Relaxed structures from a DFT study of W substituting for Al at the coincidence interface of Al-terminated θ-CuAl2(001) with Ti(0001)

They can include metastable forms and reference structures, such as a clean host or a free molecule. Learned potentials proposed many of the starting structures, and made any amorphous part.

A periodic cell (Al59Cu30Ti60W, net moment 0.9 μB), relaxed in r2SCAN with the first 33 atoms held:
150
Lattice="6.0007 6.0007 0 -12.0015 6.0007 0 -1.7239 -0.3663 21.6312" pbc="T T T"
Cu -4.832 5.656 0.276
Al -7.832 8.625 0.277
Al -4.163 10.399 0.41
Al -1.536 2.36 0.466
Ti 0.922 6.165 18.392
Ti -7.492 8.605 18.368
Ti -3.84 4.972 18.502
Ti -0.301 1.353 18.566
Ti -6.139 2.636 18.611
Ti 3.599 5.186 18.623
Ti -8.747 3.722 18.656
Ti -0.957 4.064 18.813
Ti -9.323 6.45 18.86
Ti -4.796 7.582 18.874
Ti 1.766 3.114 19.14
Ti -6.548 5.341 19.232
Ti -2.065 6.854 19.246
Ti -3.009 1.9 19.301
Ti -5.499 10.45 19.293
Cu -2.578 4.207 20.701
Cu 0.561 7.338 20.675
Cu -8.02 9.751 20.707
Al -4.906 3.702 20.839
Cu -11.01 6.674 20.825
Al 1.985 5.353 20.946
Al -6.831 7.6 20.859
Al -1.377 0.163 21.082
Al -0.518 2.738 21.098
Al -9.131 5.097 21.092
Al -7.426 2.849 21.201
Al -4.099 6.186 21.247
Cu -3.94 8.69 21.194
Al -0.828 5.589 21.53
Cu -3.815 7.809 1.303
Cu -6.872 10.865 1.297
Cu -1.019 4.838 1.387
Cu 2.055 7.748 1.385
Cu -10.013 7.785 1.394
Cu -6.717 4.519 1.481
Al -7.885 6.687 2.377
Al -5.973 8.697 2.437
Al 0.049 2.778 2.633
Al -3.008 3.806 2.59
Al 3.025 3.838 2.564
Al 1.075 5.747 2.645
Al -1.942 6.814 2.602
Al 4.117 6.779 2.633
Al -2.811 9.741 2.594
Al -10.81 5.698 2.664
Al -4.889 5.794 2.722
Al 0.05 8.619 2.725
Cu -6.891 10.74 3.708
Cu -3.899 1.766 3.792
Cu -6.922 4.788 3.842
Cu -0.962 4.779 3.77
Cu -9.899 7.76 3.773
Cu -3.957 7.849 3.757
Al 0.032 0.81 4.949
Al 3.028 5.68 4.923
Al -3.027 5.78 4.938
Al -7.874 8.726 4.926
Al -1.881 2.737 4.976
Al -4.864 3.825 5.007
Al 1.111 3.839 4.959
Al -8.929 5.745 5.008
Al 0.007 6.833 4.977
Al -5.997 6.854 5
Al -1.9 8.739 5.037
Al -4.875 9.862 4.951
Cu -0.991 4.802 6.141
Cu -6.899 10.752 6.134
Cu -3.919 1.758 6.187
Cu -6.901 4.757 6.247
Cu -9.934 7.775 6.176
Cu -3.968 7.872 6.173
Al -1.803 0.781 7.161
Al -0.008 2.791 7.274
Al 3.135 3.733 7.325
Al -3.127 3.902 7.341
Al 1.151 5.598 7.25
Al 0.001 8.569 7.308
Al -10.866 5.748 7.368
Al -4.947 5.908 7.35
Al -2.121 6.744 7.368
Al -7.86 6.833 7.371
Al -5.955 8.788 7.406
Al -2.859 9.827 7.509
Cu -1.063 4.914 8.549
Cu -3.683 1.497 8.551
Cu -10.005 7.803 8.625
Cu -6.895 10.806 8.649
Cu -6.685 4.648 8.728
Cu -3.919 7.925 8.698
Al -0.464 1.157 9.491
Al -1.483 8.159 9.569
Al 2.931 5.154 9.687
W -3.674 5.453 9.655
Al -8.764 5.796 9.726
Al -4.77 10.073 9.687
Al -2.253 3.172 9.825
Al 0.574 3.6 9.809
Al 0.563 6.378 9.778
Al -7.908 8.666 9.788
Al -4.957 3.105 9.912
Al -5.92 6.837 9.888
Ti -1.652 5.571 11.236
Ti -10.339 7.645 11.396
Ti -3.252 1.152 11.461
Ti -6.919 4.312 11.472
Ti -3.305 8.139 11.451
Ti -6.733 11.553 11.557
Ti -5.97 8.939 11.888
Ti 1.132 4.938 11.999
Ti -7.768 6.967 11.957
Ti -0.88 2.452 12.077
Ti -3.575 3.813 12.098
Ti -0.022 7.616 12.117
Ti -9.761 4.871 12.156
Ti -4.715 6.089 12.252
Ti -8.528 9.613 12.361
Ti -2.107 7.017 13.887
Ti -1.001 4.532 13.961
Ti 3.79 5.709 13.989
Ti -3.162 2.222 14.13
Ti 1.433 3.302 14.115
Ti -5.624 3.413 14.054
Ti -6.796 5.785 14.127
Ti -9.415 6.846 14.081
Ti -4.519 8.122 14.112
Ti -5.729 10.576 14.091
Ti -8.328 3.646 14.204
Ti 1.172 6.046 14.441
Ti -0.065 1.174 14.468
Ti -7.209 8.376 14.53
Ti -3.567 4.882 14.699
Ti -0.306 7.557 16.035
Ti -8.693 9.931 16.116
Ti -9.846 5.038 16.229
Ti -1.457 2.757 16.327
Ti -5.09 6.345 16.364
Ti -3.019 0.598 16.51
Ti -6.675 4.167 16.562
Ti 0.72 4.217 16.627
Ti -1.738 5.423 16.631
Ti -7.726 6.594 16.639
Ti -10.227 7.706 16.62
Ti -5.41 8.986 16.637
Ti -4.159 3 16.703
Ti -12.51 5.406 16.673
Ti -2.915 7.888 16.663

A periodic cell (Al59Cu30Ti60W, net moment 2.4 μB), relaxed in r2SCAN with the first 33 atoms held:
150
Lattice="6.0007 6.0007 0 -12.0015 6.0007 0 -1.7239 -0.3663 21.6312" pbc="T T T"
Cu -4.832 5.656 0.276
Al -7.832 8.625 0.277
Al -4.163 10.399 0.41
Al -1.536 2.36 0.466
Ti 0.922 6.165 18.392
Ti -7.492 8.605 18.368
Ti -3.84 4.972 18.502
Ti -0.301 1.353 18.566
Ti -6.139 2.636 18.611
Ti 3.599 5.186 18.623
Ti -8.747 3.722 18.656
Ti -0.957 4.064 18.813
Ti -9.323 6.45 18.86
Ti -4.796 7.582 18.874
Ti 1.766 3.114 19.14
Ti -6.548 5.341 19.232
Ti -2.065 6.854 19.246
Ti -3.009 1.9 19.301
Ti -5.499 10.45 19.293
Cu -2.578 4.207 20.701
Cu 0.561 7.338 20.675
Cu -8.02 9.751 20.707
Al -4.906 3.702 20.839
Cu -11.01 6.674 20.825
Al 1.985 5.353 20.946
Al -6.831 7.6 20.859
Al -1.377 0.163 21.082
Al -0.518 2.738 21.098
Al -9.131 5.097 21.092
Al -7.426 2.849 21.201
Al -4.099 6.186 21.247
Cu -3.94 8.69 21.194
Al -0.828 5.589 21.53
Cu -3.806 7.78 1.302
Cu -6.855 10.835 1.302
Cu -0.963 4.802 1.394
Cu 2.08 7.71 1.388
Cu -10.007 7.753 1.388
Cu -6.704 4.5 1.481
Al -7.866 6.654 2.374
Al -5.952 8.651 2.442
Al 0.071 2.748 2.643
Al -2.945 3.757 2.605
Al 3.047 3.795 2.575
Al 1.107 5.709 2.649
Al 4.151 6.738 2.634
Al -1.917 6.772 2.583
Al -2.798 9.705 2.589
Al -10.793 5.661 2.681
Al -4.844 5.722 2.723
Al 0.071 8.582 2.712
Cu -6.866 10.686 3.711
Cu -3.866 1.722 3.793
Cu -6.893 4.744 3.841
Cu -0.917 4.754 3.787
Cu -9.88 7.716 3.768
Cu -3.926 7.792 3.756
Al 3.062 5.63 4.934
Al -2.987 5.726 4.936
Al -7.864 8.669 4.931
Al 0.063 0.747 4.963
Al -1.808 2.684 4.964
Al -4.834 3.781 4.989
Al 1.133 3.784 4.992
Al -8.919 5.707 4.995
Al -5.962 6.814 4.987
Al 0.067 6.813 4.99
Al -1.862 8.71 5.003
Al -4.842 9.8 4.961
Cu -6.873 10.662 6.13
Cu -3.846 1.724 6.179
Cu -6.885 4.734 6.239
Cu -0.919 4.777 6.173
Cu -9.921 7.729 6.175
Cu -3.926 7.811 6.179
Al -1.788 0.657 7.186
Al -1.865 6.911 7.182
Al -0.029 2.715 7.319
Al 3.135 3.685 7.347
Al -2.994 3.872 7.273
Al 1.242 5.624 7.282
Al -5.8 2.669 7.37
Al -4.908 5.809 7.35
Al -7.875 6.785 7.369
Al -5.941 8.688 7.407
Al -2.946 9.869 7.435
Al -11.027 5.836 7.521
Cu -3.52 1.657 8.603
Cu -0.99 5.064 8.56
Cu -10.028 7.771 8.638
Cu -6.768 4.617 8.694
Cu -3.857 7.819 8.659
Cu -6.857 10.643 8.671
W -0.652 1.257 9.528
Al -1.445 8.197 9.56
Al 3.102 5.344 9.696
Al -8.791 5.726 9.696
Al -3.442 5.66 9.676
Al -4.711 9.962 9.669
Al 0.667 3.655 9.847
Al 0.668 6.487 9.783
Al -5.959 6.774 9.824
Al -7.976 8.625 9.751
Al -2.172 3.353 9.856
Al -4.925 3.267 9.964
Ti -10.431 7.49 11.311
Ti -3.177 1.339 11.439
Ti -1.381 5.596 11.378
Ti -6.629 11.617 11.432
Ti -7.002 4.294 11.518
Ti -3.249 8.082 11.507
Ti -5.987 8.891 11.814
Ti -7.812 6.938 11.9
Ti 1.264 5.074 12.015
Ti -0.814 2.686 12.09
Ti -3.466 4.006 12.132
Ti -9.736 4.783 12.149
Ti 0.01 7.695 12.144
Ti -8.586 9.566 12.289
Ti -4.895 6.144 12.368
Ti 3.766 5.688 13.948
Ti -2.106 7.024 13.922
Ti -9.489 6.855 14.019
Ti -5.749 10.584 14.045
Ti -3.144 2.259 14.123
Ti 1.407 3.332 14.122
Ti -5.602 3.448 14.076
Ti -0.995 4.579 14.051
Ti -4.544 8.152 14.132
Ti -6.887 5.778 14.161
Ti -8.343 3.622 14.252
Ti -0.129 1.2 14.425
Ti 1.164 6.11 14.439
Ti -7.247 8.378 14.464
Ti -3.591 4.934 14.728
Ti -0.311 7.577 16.044
Ti -8.693 9.941 16.105
Ti -9.865 5.054 16.217
Ti -1.459 2.768 16.349
Ti -5.125 6.363 16.366
Ti -3.017 0.604 16.494
Ti -6.685 4.183 16.587
Ti 0.72 4.24 16.628
Ti -12.519 5.425 16.648
Ti -7.755 6.618 16.625
Ti -10.252 7.72 16.598
Ti -5.44 9.004 16.626
Ti -4.16 3.016 16.702
Ti -1.746 5.441 16.66
Ti -2.937 7.896 16.677

A periodic cell (Al59Cu30Ti60W, net moment 0.7 μB), relaxed in r2SCAN with the first 33 atoms held:
150
Lattice="6.0007 6.0007 0 -12.0015 6.0007 0 -1.7239 -0.3663 21.6312" pbc="T T T"
Cu -4.832 5.656 0.276
Al -7.832 8.625 0.277
Al -4.163 10.399 0.41
Al -1.536 2.36 0.466
Ti 0.922 6.165 18.392
Ti -7.492 8.605 18.368
Ti -3.84 4.972 18.502
Ti -0.301 1.353 18.566
Ti -6.139 2.636 18.611
Ti 3.599 5.186 18.623
Ti -8.747 3.722 18.656
Ti -0.957 4.064 18.813
Ti -9.323 6.45 18.86
Ti -4.796 7.582 18.874
Ti 1.766 3.114 19.14
Ti -6.548 5.341 19.232
Ti -2.065 6.854 19.246
Ti -3.009 1.9 19.301
Ti -5.499 10.45 19.293
Cu -2.578 4.207 20.701
Cu 0.561 7.338 20.675
Cu -8.02 9.751 20.707
Al -4.906 3.702 20.839
Cu -11.01 6.674 20.825
Al 1.985 5.353 20.946
Al -6.831 7.6 20.859
Al -1.377 0.163 21.082
Al -0.518 2.738 21.098
Al -9.131 5.097 21.092
Al -7.426 2.849 21.201
Al -4.099 6.186 21.247
Cu -3.94 8.69 21.194
Al -0.828 5.589 21.53
Cu -3.818 7.818 1.302
Cu -6.884 10.859 1.294
Cu -1.002 4.832 1.387
Cu -10.016 7.798 1.388
Cu 2.041 7.771 1.38
Cu -6.739 4.51 1.482
Al -7.895 6.687 2.377
Al -5.982 8.694 2.444
Al 0.037 2.776 2.639
Al -2.999 3.815 2.586
Al 3.011 3.857 2.556
Al -10.836 5.729 2.643
Al 1.07 5.765 2.648
Al -1.954 6.806 2.587
Al 4.106 6.773 2.618
Al -2.853 9.763 2.625
Al -4.906 5.785 2.719
Al 0.04 8.618 2.73
Cu -6.889 10.746 3.706
Cu -3.893 1.779 3.788
Cu -6.931 4.786 3.843
Cu -0.959 4.793 3.773
Cu -9.908 7.773 3.765
Cu -3.969 7.833 3.751
Al 0.042 0.816 4.944
Al 3.043 5.695 4.925
Al -3.035 5.763 4.935
Al -7.894 8.754 4.919
Al -4.872 9.851 4.946
Al -1.861 2.749 4.962
Al -4.881 3.818 5.015
Al 1.119 3.851 4.954
Al -8.944 5.755 4.994
Al -6.026 6.862 4.991
Al 0.016 6.873 4.987
Al -1.917 8.758 5.028
Cu -6.874 10.76 6.132
Cu -3.896 1.774 6.181
Cu -6.916 4.778 6.245
Cu -0.957 4.841 6.15
Cu -9.937 7.783 6.172
Cu -4.002 7.842 6.161
Al -1.773 0.809 7.147
Al -1.984 6.922 7.197
Al 0.003 2.849 7.288
Al 3.139 3.748 7.329
Al -3.03 3.915 7.289
Al 1.211 5.673 7.251
Al -5.905 2.673 7.393
Al -10.796 5.704 7.382
Al -4.959 5.835 7.368
Al -7.89 6.817 7.375
Al -5.987 8.754 7.401
Al -2.776 9.677 7.606
Cu -3.602 1.691 8.568
Cu -1.027 5.138 8.571
Cu -10.031 7.842 8.616
Cu -6.868 10.82 8.616
Cu -6.805 4.646 8.744
Cu -4.006 7.847 8.665
Al -0.473 1.195 9.503
W -1.382 8.011 9.566
Al 3.02 5.26 9.667
Al -8.878 5.8 9.688
Al -3.356 5.754 9.676
Al -4.785 10.002 9.676
Al -2.169 3.319 9.813
Al 0.627 3.71 9.809
Al 0.703 6.457 9.823
Al -5.962 6.744 9.849
Al -7.899 8.689 9.779
Al -4.971 3.252 10.02
Ti -3.148 1.297 11.435
Ti -7.118 4.184 11.449
Ti -1.35 5.575 11.371
Ti -10.315 7.696 11.381
Ti -3.147 8.076 11.352
Ti -6.705 11.53 11.552
Ti -7.81 6.905 11.897
Ti -5.903 8.82 11.867
Ti 1.371 4.996 11.999
Ti -0.79 2.533 12.064
Ti -3.42 3.935 12.131
Ti -9.832 4.886 12.157
Ti 0.072 7.601 12.152
Ti -4.818 6.087 12.332
Ti -8.429 9.547 12.387
Ti -2.067 6.995 13.915
Ti -5.597 3.431 14.04
Ti -0.97 4.521 14.017
Ti 3.789 5.699 13.99
Ti -3.135 2.236 14.125
Ti 1.457 3.308 14.115
Ti -8.329 3.626 14.149
Ti -6.843 5.762 14.135
Ti -9.421 6.851 14.07
Ti -4.491 8.113 14.147
Ti -5.749 10.541 14.085
Ti -0.067 1.164 14.452
Ti 1.168 6.066 14.456
Ti -7.165 8.327 14.528
Ti -3.571 4.909 14.704
Ti -0.286 7.567 16.03
Ti -8.664 9.919 16.103
Ti -9.837 5.025 16.196
Ti -1.441 2.749 16.342
Ti -5.098 6.345 16.359
Ti -3.009 0.593 16.508
Ti -6.675 4.162 16.563
Ti 0.741 4.219 16.631
Ti -1.728 5.428 16.64
Ti -7.726 6.585 16.645
Ti -10.223 7.702 16.617
Ti -5.404 8.988 16.648
Ti -4.147 3.008 16.7
Ti -12.498 5.407 16.678
Ti -2.908 7.896 16.677

A periodic cell (Al59Cu30Ti60W, net moment 0.6 μB), relaxed in r2SCAN with the first 33 atoms held:
150
Lattice="6.0007 6.0007 0 -12.0015 6.0007 0 -1.7239 -0.3663 21.6312" pbc="T T T"
Cu -4.832 5.656 0.276
Al -7.832 8.625 0.277
Al -4.163 10.399 0.41
Al -1.536 2.36 0.466
Ti 0.922 6.165 18.392
Ti -7.492 8.605 18.368
Ti -3.84 4.972 18.502
Ti -0.301 1.353 18.566
Ti -6.139 2.636 18.611
Ti 3.599 5.186 18.623
Ti -8.747 3.722 18.656
Ti -0.957 4.064 18.813
Ti -9.323 6.45 18.86
Ti -4.796 7.582 18.874
Ti 1.766 3.114 19.14
Ti -6.548 5.341 19.232
Ti -2.065 6.854 19.246
Ti -3.009 1.9 19.301
Ti -5.499 10.45 19.293
Cu -2.578 4.207 20.701
Cu 0.561 7.338 20.675
Cu -8.02 9.751 20.707
Al -4.906 3.702 20.839
Cu -11.01 6.674 20.825
Al 1.985 5.353 20.946
Al -6.831 7.6 20.859
Al -1.377 0.163 21.082
Al -0.518 2.738 21.098
Al -9.131 5.097 21.092
Al -7.426 2.849 21.201
Al -4.099 6.186 21.247
Cu -3.94 8.69 21.194
Al -0.828 5.589 21.53
Cu -3.835 7.807 1.315
Cu -6.856 10.826 1.315
Cu -0.977 4.813 1.39
Cu 2.059 7.74 1.382
Cu -10.012 7.778 1.387
Cu -6.716 4.509 1.479
Al -7.906 6.66 2.393
Al -5.989 8.66 2.478
Al 0.049 2.752 2.636
Al -2.993 3.813 2.585
Al 3.066 3.803 2.599
Al 1.113 5.718 2.647
Al 4.129 6.73 2.616
Al -1.964 6.779 2.579
Al -2.822 9.728 2.603
Al -10.798 5.69 2.68
Al -4.9 5.785 2.735
Al 0.036 8.576 2.701
Cu -6.854 10.694 3.745
Cu -3.871 1.751 3.775
Cu -6.914 4.757 3.833
Cu -0.939 4.782 3.767
Cu -9.893 7.749 3.767
Cu -3.973 7.83 3.785
Al -1.834 2.724 4.943
Al 1.123 3.85 4.942
Al 3.086 5.657 4.937
Al -3.023 5.771 4.938
Al 0.073 0.803 4.955
Al -4.832 3.789 4.959
Al -6.009 6.832 5.045
Al 0.056 6.836 4.967
Al -7.867 8.689 4.997
Al -1.859 8.739 5.004
Al -4.78 9.896 4.993
Al -8.845 5.817 5.104
Cu -0.972 4.833 6.136
Cu -3.845 1.717 6.153
Cu -6.794 4.701 6.232
Cu -9.964 7.857 6.179
Cu -3.891 7.893 6.198
Cu -6.802 10.78 6.164
Al -1.772 0.773 7.181
Al -1.883 6.924 7.202
Al -0.043 2.837 7.282
Al -3.077 3.903 7.259
Al 1.233 5.596 7.253
Al -5.811 2.639 7.353
Al -10.757 5.811 7.395
Al -4.978 5.963 7.382
W -7.776 6.881 7.441
Al -5.936 8.75 7.427
Al -8.732 9.693 7.365
Al -2.817 9.924 7.449
Cu -3.646 1.634 8.547
Cu -1.064 5.025 8.525
Cu -10.082 7.899 8.645
Cu -6.715 4.606 8.732
Cu -3.804 7.903 8.691
Cu -6.79 10.848 8.683
Al -0.481 1.222 9.506
Al -1.435 8.204 9.568
Al 3.013 5.23 9.659
Al -3.512 5.653 9.651
Al -8.799 5.839 9.676
Al -7.92 8.636 9.717
Al -4.688 10.024 9.665
Al -2.213 3.283 9.79
Al 0.588 3.704 9.821
Al 0.618 6.452 9.762
Al -6.01 6.829 9.767
Al -4.955 3.228 9.975
Ti -1.441 5.553 11.326
Ti -3.221 1.281 11.406
Ti -10.374 7.687 11.434
Ti -7.03 4.279 11.548
Ti -3.25 8.114 11.494
Ti -6.677 11.614 11.576
Ti -5.937 8.934 11.819
Ti -7.774 6.972 11.948
Ti 1.256 5.034 12.002
Ti -0.872 2.574 12.078
Ti -3.474 3.947 12.104
Ti -9.757 4.859 12.132
Ti 0.015 7.63 12.139
Ti -4.903 6.121 12.298
Ti -8.49 9.619 12.285
Ti -2.097 7.008 13.897
Ti -0.974 4.553 14.001
Ti 3.789 5.71 13.972
Ti -3.152 2.242 14.108
Ti 1.463 3.323 14.092
Ti -5.608 3.424 14.052
Ti -9.44 6.844 14.057
Ti -4.538 8.118 14.112
Ti -5.729 10.581 14.073
Ti -8.355 3.623 14.219
Ti -6.85 5.768 14.159
Ti -0.077 1.198 14.442
Ti 1.174 6.082 14.448
Ti -7.222 8.378 14.487
Ti -3.581 4.918 14.693
Ti -0.305 7.565 16.036
Ti -8.682 9.94 16.115
Ti -9.849 5.045 16.233
Ti -1.453 2.761 16.332
Ti -5.103 6.346 16.372
Ti -3.011 0.606 16.504
Ti -6.683 4.17 16.574
Ti 0.725 4.227 16.62
Ti -1.74 5.427 16.636
Ti -7.733 6.608 16.637
Ti -10.232 7.717 16.606
Ti -5.423 8.99 16.624
Ti -4.158 3.011 16.691
Ti -12.508 5.419 16.66
Ti -2.923 7.889 16.668

A periodic cell (Al59Cu30Ti60W, net moment 1.5 μB), relaxed in r2SCAN with the first 33 atoms held:
150
Lattice="6.0007 6.0007 0 -12.0015 6.0007 0 -1.7239 -0.3663 21.6312" pbc="T T T"
Cu -4.832 5.656 0.276
Al -7.832 8.625 0.277
Al -4.163 10.399 0.41
Al -1.536 2.36 0.466
Ti 0.922 6.165 18.392
Ti -7.492 8.605 18.368
Ti -3.84 4.972 18.502
Ti -0.301 1.353 18.566
Ti -6.139 2.636 18.611
Ti 3.599 5.186 18.623
Ti -8.747 3.722 18.656
Ti -0.957 4.064 18.813
Ti -9.323 6.45 18.86
Ti -4.796 7.582 18.874
Ti 1.766 3.114 19.14
Ti -6.548 5.341 19.232
Ti -2.065 6.854 19.246
Ti -3.009 1.9 19.301
Ti -5.499 10.45 19.293
Cu -2.578 4.207 20.701
Cu 0.561 7.338 20.675
Cu -8.02 9.751 20.707
Al -4.906 3.702 20.839
Cu -11.01 6.674 20.825
Al 1.985 5.353 20.946
Al -6.831 7.6 20.859
Al -1.377 0.163 21.082
Al -0.518 2.738 21.098
Al -9.131 5.097 21.092
Al -7.426 2.849 21.201
Al -4.099 6.186 21.247
Cu -3.94 8.69 21.194
Al -0.828 5.589 21.53
Cu -3.813 7.796 1.31
Cu -6.887 10.827 1.31
Cu -0.999 4.803 1.388
Cu 2.085 7.687 1.396
Cu -10.02 7.755 1.38
Cu -6.721 4.498 1.484
Al -7.876 6.649 2.354
Al -5.971 8.655 2.449
Al 0.057 2.743 2.641
Al -2.974 3.75 2.605
Al 3.026 3.797 2.581
Al 4.132 6.736 2.648
Al -1.923 6.789 2.584
Al -2.833 9.738 2.611
Al -10.837 5.674 2.661
Al -4.863 5.735 2.723
Al 1.085 5.71 2.653
Al 0.074 8.59 2.711
Cu -9.877 7.705 3.748
Cu -6.894 10.691 3.735
Cu -6.899 4.746 3.847
Cu -0.944 4.759 3.776
Cu 2.123 7.719 3.81
Cu -3.943 7.803 3.763
Al 1.12 3.785 4.947
Al -3.014 5.731 4.928
Al 0.039 0.762 4.959
Al -1.829 2.695 4.985
Al -4.836 3.771 5
Al 3.038 5.63 4.968
Al -8.923 5.69 4.976
Al -5.98 6.829 5.005
Al 0.056 6.804 4.998
Al -7.888 8.688 4.958
Al -1.861 8.701 5.004
Al -4.878 9.799 4.971
Cu -9.924 7.711 6.132
Cu -3.866 1.691 6.202
Cu -6.868 4.733 6.239
Cu -0.956 4.787 6.156
Cu -3.939 7.818 6.19
Cu -6.912 10.688 6.174
Al -1.757 0.742 7.217
Al -1.905 6.926 7.167
Al 0.073 2.799 7.304
Al -3.01 3.885 7.296
Al 1.196 5.594 7.314
Al -10.851 5.675 7.327
Al -7.823 6.784 7.336
Al -5.795 2.675 7.386
Al 3.083 3.696 7.406
Al -4.903 5.83 7.364
Al -5.934 8.735 7.455
Al -2.832 9.777 7.471
Cu -1.025 5.171 8.549
Cu -3.538 1.731 8.599
Cu -9.891 7.641 8.552
Cu -6.734 4.612 8.707
Cu -3.887 7.859 8.714
Cu -6.799 10.773 8.696
Al -0.335 1.239 9.491
Al -1.407 8.13 9.578
Al -4.628 10.092 9.647
W 0.911 3.748 9.67
Al 3.115 5.368 9.724
Al -3.404 5.678 9.685
Al -8.678 5.801 9.734
Al -1.989 3.335 9.785
Al 0.73 6.508 9.8
Al -5.944 6.78 9.819
Al -8.011 8.701 9.781
Al -4.897 3.298 9.972
Ti -1.321 5.568 11.341
Ti -10.252 7.676 11.292
Ti -3.112 1.378 11.486
Ti -7.005 4.306 11.521
Ti -3.21 8.156 11.529
Ti -12.594 5.64 11.596
Ti -5.911 8.958 11.725
Ti 1.265 4.986 11.898
Ti -7.676 7.004 11.945
Ti -0.622 2.664 11.973
Ti -3.382 3.99 12.108
Ti 0.063 7.694 12.141
Ti -9.745 4.86 12.163
Ti -4.841 6.121 12.338
Ti -8.487 9.642 12.317
Ti -2.076 7.015 13.894
Ti -0.97 4.545 14.016
Ti 3.808 5.713 13.983
Ti -9.446 6.873 14.023
Ti -3.088 2.287 14.149
Ti 1.458 3.333 14.135
Ti -5.567 3.447 14.061
Ti -4.528 8.129 14.102
Ti -5.728 10.57 14.086
Ti -8.33 3.618 14.21
Ti -6.851 5.767 14.176
Ti -0.096 1.207 14.412
Ti 1.202 6.096 14.37
Ti -7.212 8.366 14.484
Ti -3.566 4.943 14.71
Ti -0.279 7.566 16.011
Ti -8.664 9.942 16.104
Ti -9.832 5.052 16.205
Ti -1.431 2.761 16.36
Ti -5.099 6.357 16.37
Ti -3.014 0.607 16.502
Ti -6.671 4.172 16.575
Ti 0.74 4.256 16.616
Ti -7.73 6.614 16.641
Ti -10.234 7.722 16.603
Ti -5.413 9 16.624
Ti -4.144 3.024 16.698
Ti -12.497 5.428 16.666
Ti -1.729 5.439 16.652
Ti -2.908 7.899 16.666

A periodic cell (Al59Cu30Ti60W, net moment 1.2 μB), relaxed in r2SCAN with the first 33 atoms held:
150
Lattice="6.0007 6.0007 0 -12.0015 6.0007 0 -1.7239 -0.3663 21.6312" pbc="T T T"
Cu -4.832 5.656 0.276
Al -7.832 8.625 0.277
Al -4.163 10.399 0.41
Al -1.536 2.36 0.466
Ti 0.922 6.165 18.392
Ti -7.492 8.605 18.368
Ti -3.84 4.972 18.502
Ti -0.301 1.353 18.566
Ti -6.139 2.636 18.611
Ti 3.599 5.186 18.623
Ti -8.747 3.722 18.656
Ti -0.957 4.064 18.813
Ti -9.323 6.45 18.86
Ti -4.796 7.582 18.874
Ti 1.766 3.114 19.14
Ti -6.548 5.341 19.232
Ti -2.065 6.854 19.246
Ti -3.009 1.9 19.301
Ti -5.499 10.45 19.293
Cu -2.578 4.207 20.701
Cu 0.561 7.338 20.675
Cu -8.02 9.751 20.707
Al -4.906 3.702 20.839
Cu -11.01 6.674 20.825
Al 1.985 5.353 20.946
Al -6.831 7.6 20.859
Al -1.377 0.163 21.082
Al -0.518 2.738 21.098
Al -9.131 5.097 21.092
Al -7.426 2.849 21.201
Al -4.099 6.186 21.247
Cu -3.94 8.69 21.194
Al -0.828 5.589 21.53
Cu -3.775 7.762 1.302
Cu -6.811 10.794 1.325
Cu -0.869 4.732 1.392
Cu 2.187 7.578 1.394
Cu -9.961 7.725 1.407
Cu -6.68 4.48 1.474
Al -7.819 6.63 2.393
Al -1.853 6.731 2.546
Al -5.899 8.614 2.454
Al 0.138 2.691 2.648
Al -2.891 3.698 2.59
Al 3.139 3.712 2.639
Al -2.76 9.685 2.578
Al -10.757 5.633 2.695
Al 1.194 5.623 2.651
Al -4.782 5.68 2.716
Al 4.24 6.692 2.659
Al 0.143 8.541 2.674
Cu -3.844 7.749 3.748
Cu -6.833 4.709 3.829
Cu -0.863 4.705 3.761
Cu -9.807 7.647 3.811
Cu 2.196 7.668 3.78
Cu -6.792 10.63 3.76
Al -1.754 2.623 4.943
Al 3.13 5.571 4.935
Al -2.906 5.676 4.943
Al 0.139 0.671 5.011
Al -4.769 3.731 4.976
Al 1.216 3.731 4.971
Al -8.841 5.639 5.036
Al -5.869 6.768 4.98
Al 0.137 6.751 4.96
Al -7.779 8.608 5.001
Al -1.76 8.655 4.981
Al -4.767 9.739 4.987
Cu -0.862 4.715 6.117
Cu -3.789 1.673 6.159
Cu -6.798 4.686 6.218
Cu -9.834 7.652 6.228
Cu -3.771 7.734 6.16
Cu -6.806 10.608 6.216
Al -1.763 0.605 7.189
Al 0.034 2.677 7.244
Al -2.975 3.835 7.252
Al 1.267 5.58 7.254
Al -4.872 5.842 7.343
Al -1.715 6.809 7.268
Al -5.751 2.651 7.356
Al 3.129 3.68 7.377
Al -7.708 6.768 7.407
Al -5.758 8.644 7.384
Al -2.728 9.709 7.433
Al -10.802 5.559 7.455
Cu -0.903 4.826 8.496
Cu -3.57 1.565 8.572
Cu -10.119 7.634 8.621
Cu -6.611 4.653 8.721
Cu -3.633 7.663 8.656
Cu -6.781 10.532 8.825
Al -0.651 1.203 9.506
Al -1.475 8.366 9.631
Al -4.54 9.8 9.648
Al 0.804 3.587 9.742
Al 3.083 5.304 9.747
Al -8.679 5.815 9.732
Al 0.55 6.439 9.718
W -6.091 7.209 9.718
Al -2.32 3.37 9.834
Al -8.258 8.656 9.84
Al -4.118 5.529 9.897
Al -4.965 3.035 10.004
Ti -1.658 5.678 11.183
Ti -10.445 7.544 11.42
Ti -3.3 1.285 11.482
Ti -6.851 4.481 11.471
Ti -3.382 8.075 11.487
Ti -12.589 5.784 11.723
Ti -6.067 9.075 11.723
Ti -7.798 7.032 11.935
Ti 0.989 5.01 11.975
Ti -0.906 2.644 12.078
Ti -3.582 4.005 12.129
Ti -0.084 7.634 12.116
Ti -9.685 4.804 12.168
Ti -5.057 6.303 12.323
Ti -8.666 9.715 12.34
Ti -2.168 7.026 13.885
Ti -5.655 3.442 14.037
Ti -1.044 4.607 13.972
Ti 3.762 5.739 13.989
Ti -9.512 6.859 14.048
Ti -3.182 2.295 14.13
Ti 1.376 3.349 14.13
Ti -4.578 8.192 14.14
Ti -5.745 10.612 14.1
Ti -6.93 5.777 14.19
Ti -8.365 3.618 14.303
Ti 1.161 6.101 14.418
Ti -0.143 1.237 14.463
Ti -7.263 8.393 14.467
Ti -3.643 4.949 14.711
Ti -0.34 7.581 16.027
Ti -8.714 9.954 16.111
Ti -9.87 5.064 16.259
Ti -1.485 2.784 16.354
Ti -5.144 6.378 16.368
Ti -3.039 0.625 16.508
Ti -6.692 4.186 16.587
Ti 0.7 4.247 16.622
Ti -1.765 5.441 16.637
Ti -7.763 6.628 16.643
Ti -10.263 7.734 16.609
Ti -5.449 9.013 16.635
Ti -4.185 3.025 16.693
Ti -12.532 5.438 16.664
Ti -2.95 7.884 16.676
